At the HSE06 level, FeSc2VO6 in #1 shows a computed electronic band gap of 1.84 eV.
According to HSE06, C2H6AuO2PS2 in #2 has a computed electronic band gap of 3.26 eV.